Simulation summary

r²SCAN predicts that YPb2BiO6 (C2/m) (on the lattice of YPb2SbO6) has a computed band gap of 2.04 eV.